Simulation summary

Calculations on the Na + Re system (two neutral atoms in free space) (lowest electronic state found, head-on collision, by centre-of-mass energy) with scalar-relativistic r2SCAN (remark: not checked against measurements; lacks spin-orbit coupling, which matters here) yield a classical turning point at 1 eV of 2.140 Å, a classical turning point at 3 eV of 1.903 Å, a classical turning point at 10 eV of 1.569 Å, a classical turning point at 30 eV of 1.282 Å and a classical turning point at 100 eV of 0.991 Å.

Calculations on Zn on Ta's site in Aurivillius-phase SrBi2Ta2O9 (Cmc21) (with the pure elements as reservoirs) with hybrid DFT (HSE06) (remark: a hybrid suits this metal reservoir poorly; not checked against measurements) yield a defect formation energy at mid-gap of 8.25 eV, a preferred defect charge q with the electron chemical potential at mid-gap of -3 e and a formation energy (charge -3, Fermi level at VBM) of 13.93 eV.

Calculations on ZrO₂, tetragonal, S.G. P42/nmc, cation sites 3.12% Sc and 3.12% Ta (stress-free, one quasi-random Zr30ScTaO64 cell) with DFT-PBEsol (remark: not checked against measurements) yield a minimum pseudocubic lattice parameter of 5.063 Å, a b_pc (a_pc ≤ b_pc ≤ c_pc) of 5.064 Å and a longest pseudocubic lattice parameter of 5.177 Å.

With scalar-relativistic MP2, we obtain for the Ar + Ni system (two neutral atoms in free space) (lowest electronic state found, classical scattering by the repulsive part of the potential, by centre-of-mass energy) (remark: not checked against measurements; less sure, as one determinant describes the pair poorly; far from CCSD(T), as second order isn't enough) a transport cross section at 100 eV of 2.99 Å², a transport cross section at 300 eV of 1.80 Å², a transport cross section at 1000 eV of 0.971 Å² and a transport cross section at 3000 eV of 0.465 Å².

With RPBE ΔSCF on r2SCAN+rVV10 geometries, we obtain for a surface Co atom (bonded to 7 Si, and to Cl of the adsorbate; 0.5 Å below the adsorbate-free surface's top heavy atom) beside reacted BCl3 (split into BCl2 (on Co and Si) and Cl (on Co and Si)) on uncovered (111) face of CoSi₂ with a terminal silicon–cobalt–silicon trilayer (coverage 0.91 per nm²) (remark: its lab check passed, but had no case like this; its calibration, in a metal, may not carry over; other products may be lower) a Co 2p3/2 core-electron binding energy (CEBE) from E_F on a scale anchored to one measured line of 778.29 eV.

With r2SCAN+rVV10, we obtain for w-GaN:Sb with Sb at 4.17% of cation sites (stress-free, one quasi-random Ga46Sb2N48 cell, lowest unconstrained path found for polarization reversal in 48 formula units) (remark: not checked against measurements; the saddle is unconfirmed; may be too low) a polarisation switching barrier of 118.5 meV per formula unit.

With HSE06 on r2SCAN geometries, we obtain for an O atom (neighbours Ga at 1.86 Å (which has 3 O), Ga at 1.89 Å (4 O), In at 2.20 Å (6 O); 3.07 Å from the defect) at an O vacancy (charge +1; the missing O was bonded to 4 Ga; nearest metals Ga at 1.9 Å, Ga at 2.3 Å, Ga at 2.3 Å, Ga at 2.4 Å and Ga at 3.2 Å) in In-Ga-O in the amorphous phase (In:Ga at. ratio 1:2) (remark: not checked against measurements; a learned potential made the glass; this form is never the stable one in HSE06) a one-third of the trace of the ¹⁷O hyperfine tensor of -30.3 MHz, a ¹⁷O hyperfine coupling A_xx (smallest-magnitude principal value) of -17.9 MHz, a principal ¹⁷O hyperfine coupling constant of intermediate magnitude of -18.3 MHz and a ¹⁷O hyperfine coupling A_zz (largest-magnitude principal value) of -54.7 MHz.

With transition-state theory with Eckart tunneling on ωB97M-V//ωB97X-D3(BJ), we obtain for the abstraction reaction SiBr₄ + SiH₃ → SiBr₃ + SiH₃Br in the gas phase a log10 of the high-pressure-limit rate constant (cm³ molecule⁻¹ s⁻¹) at 100 °C of -18.1, a log10 of the high-pressure-limit rate constant (cm³ molecule⁻¹ s⁻¹) at 200 °C of -17.1, a log10 of the high-pressure-limit rate constant (cm³ molecule⁻¹ s⁻¹) at 300 °C of -16.3 and a log10 of the high-pressure-limit rate constant (cm³ molecule⁻¹ s⁻¹) at 400 °C of -15.8.

Calculations on AlCl₃(ads) on a-SiO₂, OH site density 4.1 /nm² (coverage 0.69 per nm², intact) with ωB97M-V//r2SCAN+rVV10 (remark: the same calculation in r2SCAN+rVV10 missed its lab check; one small patch, and a learned potential made the glass; the surface is metastable, as it has a lower form) yield an adsorption energy relative to ½ Al₂Cl₆ of -1.08 eV.

With PW6B95-D3(BJ)//ωB97X-D3(BJ), we obtain for an intermediate of the gas-phase ligand exchange TaF5 + Al(C2H5)3 → Ta(C2H5)F4 + Al(C2H5)2F (singlet, with both the old and the new bonds) (remark: not checked against measurements) a H_rel (298 K, separated reactants as zero) of -116.3 kJ/mol.

With HSE06 on r2SCAN geometries, we obtain for an O atom (bonded to 2 In and 1 Ga; 3.97 Å from the defect) at an O vacancy (charge 0; the missing O was bonded to 3 In; nearest metals In at 1.7 Å, In at 2.0 Å, In at 2.1 Å, In at 3.7 Å and In at 3.7 Å) in amorphous In-Ga oxide (In:Ga = 3:1) (remark: such values missed their lab check; a learned potential made the glass; the structure isn't a minimum in HSE06; it may ionize in a larger cell) an electric quadrupole coupling constant C_Q of the O-17 nucleus of 6.20 MHz.

With transition-state theory on rev-vdW-DF2//r2SCAN+rVV10, we obtain for the reaction MoCp2H2 → MoH(C5H5)2* + H* (MoCp2H2 = bis(cyclopentadienyl)dihydridomolybdenum) at a full inhibitor layer of bis(dimethylamino)dimethylsilane (bound by SiMe2(NMe2)2 → SiC6H17N2* + ½ H2; 2.0 per nm²), less one molecule per cell, on clean (110) surface of molybdenum (1.54 nm² cell, gas at 10 Pa) (remark: not checked against measurements; with estimated vibrations) an Arrhenius activation energy referenced to the adsorbed state at 250 °C of 0.26 eV, a base-10 logarithm of the unimolecular rate constant from the adsorbed state in s⁻¹ at 250 °C of 10.6, a log10 k_r (reverse reaction, k_r in s⁻¹) at 250 °C of 6.4 and a log10 of the fraction of impinging molecules that react at 250 °C of 0.0.

Calculations on LuRu (Pm-3m) (averaged over orientations, single crystal with fully diffuse surfaces) with r2SCAN + a Boltzmann size-effect model (remark: not checked against measurements; its bulk resistivity comes from a calculation that missed its lab check) yield a film resistivity ρ at t = 5 nm, T = 295 K of 14.4 uOhm cm, a film resistivity ρ at t = 10 nm, T = 295 K of 10.8 uOhm cm, a film resistivity ρ at t = 20 nm, T = 295 K of 8.80 uOhm cm and a film resistivity ρ at t = 50 nm, T = 295 K of 7.63 uOhm cm.

Calculations on the Nᵢ defect in NiAl (Pm-3m, cubic) (another low site, N next to 2 Al and 4 Ni, 1.43 Å from the nearest ideal Al site) with r2SCAN+rVV10 on rescaled r2SCAN geometries (remark: not checked against measurements) yield an E − E_ref (no ZPE, ref. = most stable site in r2SCAN, with N adjacent to 2 Ni + 4 Al) of 0.10 eV.

Calculations on a free-standing [100] nanowire (d = 0.78 nm) of CoAl (Pm-3m, cubic) (12 atoms per repeat, as Al6Co6) with r2SCAN on rescaled PBEsol geometries (remark: this method missed its lab check on elements' work functions) yield a WF of 4.32 eV.

With r2SCAN+rVV10, we obtain for the reaction C3H9OSi* + H2 → C3H10OSi + H* at a full inhibitor layer of (dimethylamino)trimethylsilane (bound by SiMe3(NMe2) + H* → SiC3H9* + C2H7N; 2.8 per nm²) on OH-covered Cu₂O(100) (5.6 bridging OH per nm²), a model for native Cu oxide (1.43 nm² cell) (remark: this method missed its lab check on layers' densities and losses; a higher saddle may lie on the way) an energy of the transition state with respect to the separated reactants of 0.89 eV and a largest barrier from a minimum on the path itself of 0.68 eV.